formula	symmetry	system	theory	magnetic moment of Co [μB]
Rh	Fm-3m	solute Co on the (111) surface, unreconstructed, with the B step (close-packed, with a triangular microfacet), on the vicinal (332) surface with terraces 12.3 Å wide, one Co per 8.0 Å of step, with Co in place of a top-layer Rh atom in the terrace's middle	LDA on rescaled PBEsol geometries	1.5